Calculated properties

Compound  Symmetry  Functional  Remark  Excess enthalpy over a mechanical mixture of I4/mmm Ba3Hf2O7 and I4/mmm Ba3Zr2O7 [meV/atom]
Ba3HfZrO7  Cmcm  SCAN  doubtful: it includes the strain energy of another functional's geometry  -0.256